Simulation summary

At the r2SCAN+rVV10 level, WNbS₄ in Pmma, no. 51 shows a net magnetic moment μ of 0.00 μ_B/atom.
At the r2SCAN+rVV10 level, Ba3IrO5 in Pnnm shows an E_form of -2.36 eV atom⁻¹.
According to r2SCAN, Cu4MgO3 in Ima2 has a calculated Eg of 1.13 eV.
At the r2SCAN+rVV10 level, GaAlTeSe2 in Cc shows a bulk modulus of 37 GPa.
According to PBEsol+DMFT at 600 K with a fixed double counting, paramagnetic, Mo2CrAl3Ge3 in Fdd2 (double counting: fixed, bands: pbesol, kelvin: 600) has a DMFT gap in the paramagnetic phase of 0.0 eV, a largest long-time local moment (z component, paramagnetic DMFT) of 1.86 μB and a largest DMFT instantaneous on-site magnetic moment (z component) of 2.64 μB.
At the r2SCAN level, HfFeMnN₃ in Pmn2₁, no. 31 shows a net magnetic moment μ of 0.00 μ_B/atom.
At the r2SCAN level, MgNbFe2P2 in P4/nmm shows a bulk modulus of 134 GPa.
At the r2SCAN level, SrCa3Mg2Ir2O12 in Pn-3 (remark: the magnetic order is undecided) shows a maximum local moment m_max of 1.12 μB and a magnetization of 0.00 T.
According to r2SCAN, ReZr₂B₃ in Cmcm, no. 63 has a volume per atom of 11.9 Å^3/atom.
At the r2SCAN+rVV10 level, AgInSn2As4 in I-4 shows a net magnetic moment μ of 0.00 μ_B/atom.
According to r2SCAN, TaTi₂Cu₃O₈ in C2, no. 5 has an E_form of -2.24 eV atom⁻¹.
According to r2SCAN, Au₄SrS₃ in P2/m, no. 10 has a volume per atom of 24.2 Å^3/atom.